{"formula": "Ga_Zn-doped cubic ZnS (F-43m) at 6.25% Zn-site occupancy (1.6×10^21 cm^-3)", "case": "periodic array of neutral dopants, at the undoped r2SCAN lattice, no spin-orbit coupling", "xc": "LAK on r2SCAN geometries", "remark": "not checked against measurements", "theoretical mean position of the majority-spin Ga s level in the band gap with respect to the valence band top [eV]": 2.70, "theoretical lower edge of the majority-spin Ga s in-gap level relative to the valence band maximum [eV]": 2.51, "theoretical upper band edge of the in-gap Ga s level (majority spin) above the VB edge [eV]": 2.75, "filling of the majority-spin Ga s level in the gap [%]": 100, "Ga character of the majority-spin Ga s level in the band gap [%]": 40}